First-principles data

We ran DFT-r2SCAN on ScRhPt2 (P4/mmm) and found that its ΔHf is -0.98 eV atom⁻¹.
We ran DFT-r2SCAN on Ba4EuPd3O12 (#12) and found that its calculated total gap width in the non-metallic spin channel is 2.15 eV.